Simulation summary

- ScAlN2 (P4/mmm), -2.4% biaxial strain in the (100) plane: HSE06 computed smallest direct gap 1.591 eV
- rock-salt tantalum(IV) carbide (No. 225): r2SCAN density of states within about 0.2 eV of the Fermi level 0.305 states/eV per atom, mean Fermi velocity 9.956 10⁵ m/s
- Fe6CoNi (No. 123): PET-OMat-S (machine-learned potential) volume 11.5 Å³ per atom
- W3ReS4Se4 (No. 156): r2SCAN+rVV10 density of states within about 0.4 eV of the Fermi level 0.225 states/eV per atom
- La2Au2GeIn (No. 156): PET-MAD-S 1.6 (machine-learned potential) lowest optical phonon at the zone centre (negative if imaginary) 48.69 cm⁻¹
- InGaAlAs3 (No. 156): r2SCAN computed band gap 0.65 eV
- LiFeNbO4 (No. 74): PET-OMat-S (machine-learned potential) (remark: without LO-TO splitting) highest zone-center phonon frequency 652 cm⁻¹
- lacunar spinel Mo4GaSe8: PBE net magnetic moment 0.00 μB per atom